First-principles data

At the r2SCAN+rVV10 level, Me3SiCl on pristine TiC(100) (molecularly adsorbed at 0.82 per nm²) (remark: at best metastable, as a reacted form is lower in r2SCAN+rVV10) shows a d_min(Cl_ads-Ti_surf) of 2.83 angstrom and a largest change in d(Si–Cl) from the free to the adsorbed molecule of 0.027 angstrom. At the rev-vdW-DF2 level, Cl2 on the clean Ti-terminated TiN(111) surface (coverage 1.08 per nm², reacted: split into 2 × Cl (on Ti), 1 Cl-Cl bond opened) shows a d_min(Cl_ads-Ti_surf) of 2.50 angstrom.